First-principles data

| Formula | System | Theory | Remark | Result |
|---|---|---|---|---|
| clean W(110) | C atom (in C3H7Si; bonded to 2 H and 2 C) of reacted Si(nPr)Cl3 (split into C3H7Si (on W) and 3 × Cl (on W)), areal coverage of 0.88 per square nanometer | r2SCAN+rVV10 | other products may be lower | length of the C–H bond 1.10 angstrom; lower end of the C–C bond-length range 1.52 angstrom; length of the longest carbon–carbon bond 1.53 angstrom; height above the topmost non-hydrogen atom of the adsorbate-free surface 4.3 angstrom |
| am-SiO$_2$ with a surface OH concentration of 4.1 per nm² | C atom (in a molecule with no bond to the surface; bonded to 3 H and O) of intact adsorbed SiMe3(OMe), areal coverage of 0.69 per square nanometer | r2SCAN+rVV10 | one small patch, and a learned potential made the glass; the surface is metastable, as it has a lower form | length of the C–H bond 1.09 angstrom; length of the C–O bond 1.43 angstrom; height above the topmost non-hydrogen atom of the adsorbate-free surface -0.8 angstrom |